TlBi(010) in P21/m, no. 11 by DFT-r2SCAN -> surface energy γ 0.2 J/m2
CuAu-ordered CuGaS2 in P-4m2, (001) surface by DFT-r2SCAN -> surface energy γ 0.5 J/m2
ordered Mg0.5Zn0.5S(10-10) in P3m1, no. 156 by DFT-r2SCAN -> surface energy γ 0.5 J/m2
Na3Ca4(N3)3F8(100) in C2/m, no. 12 by DFT-r2SCAN -> surface energy γ 0.1 J/m2
ErMgHg2(331) in Fm-3m, no. 225 by DFT (LDA) -> surface energy γ 1.2 J/m2
NaNbTe2(0001) in P63/mmc, no. 194 by r2SCAN+rVV10 -> surface energy γ 0.7 J/m2
Mg4HfW2O12(0001) in R-3, no. 148 by DFT-r2SCAN -> surface energy γ 0.8 J/m2
Nb2RhB2(310) in P4/mnc, no. 128 by DFT-r2SCAN -> surface energy γ 2.8 J/m2
AsTeSe4(11-1) in C2/m, no. 12 by r2SCAN+D4 -> surface energy γ 0.2 J/m2
α-domeykite (tricopper arsenide), (100) surface plane by DFT-r2SCAN -> surface energy γ 0.9 J/m2
RuTa2O6(100) in P42/mnm, no. 136 by DFT-r2SCAN -> surface energy γ 1.6 J/m2
BaAg4Cd(0001) in P6/mmm, no. 191 by DFT-PBEsol -> surface energy γ 0.7 J/m2
Cu4Si5S8 in I-4m2, (211) surface by DFT-r2SCAN (remark: may be polar) -> surface energy γ 0.6 J/m2
Tb4FeCr3O12(013) in P2/m, no. 10 by r2SCAN+rVV10 -> surface energy γ 1.5 J/m2
BaGa2Si4(001) in Cmc21, no. 36 by DFT-r2SCAN -> surface energy γ 0.9 J/m2
Cu7Ge2(11-21) in P-62m, no. 189 by DFT-PBEsol -> surface energy γ 1.1 J/m2
ZrNb3In2C2 in P3m1, (01-11) surface by DFT-r2SCAN -> surface energy γ 1.9 J/m2
ordered W0.5Mo0.5(130) in Cmmm, no. 65 by DFT-r2SCAN -> surface energy γ 3.6 J/m2
ordered Ga0.5Al0.5P(010) in Cm, no. 8 by DFT-r2SCAN -> surface energy γ 0.9 J/m2
RbSbTeO6(101) in Imma, no. 74 by DFT-r2SCAN -> surface energy γ 1.1 J/m2
CaMnO3 (calcium manganite) in Pnma, no. 62, (120) surface plane by r2SCAN+U -> surface energy γ 1.5 J/m2
Bi4GeSe7(0001) in P-3m1, no. 164 by r2SCAN+rVV10 -> surface energy γ 0.1 J/m2
Sn2As3P in Cm, (110) surface by DFT-r2SCAN -> surface energy γ 0.5 J/m2
ZnBi2(104) in P41212, no. 92 by DFT-r2SCAN -> surface energy γ 0.3 J/m2
TiRuSi in Pnma, (100) surface by DFT-r2SCAN -> surface energy γ 2.5 J/m2
In5SbTe4(110) in I4/mmm, no. 139 by r2SCAN+rVV10 -> surface energy γ 0.4 J/m2
Y4Ni3ZrO14 in Pmna, (100) surface, no spin by r2SCAN+U -> surface energy γ 1.9 J/m2
ordered CdSiAs0.5P1.5(210) in C2, no. 5 by DFT-r2SCAN -> surface energy γ 0.8 J/m2
AgCu3O2(01-15) in R-3m, no. 166 by r2SCAN+U -> surface energy γ 0.6 J/m2
MgGa11Nb3O24(10-1) in Cm, no. 8 by DFT-r2SCAN -> surface energy γ 1.0 J/m2
VTc4Si3(321) in I4/mcm, no. 140 by DFT-r2SCAN -> surface energy γ 2.4 J/m2
IrBO3 in P6322, (10-11) surface by DFT-r2SCAN -> surface energy γ 1.7 J/m2